DFT results

We ran DD-PBE0 on HSE06 geometries on a Sb atom occupying a Ga lattice site (Sb(Ga)) in beta-Ga2O3 (charge state +1, total spin 1/2, Ga site with CN = 6 (avg. Ga–O 2.00 Å), point group ≈ Cs) (remark: this charge is never the stable one) and found that its summed spin population Σρ(Ga) is 0.06 electrons, its summed spin population Σρ(O) is 0.66 electrons and its summed spin population Σρ(Sb) is 0.28 electrons.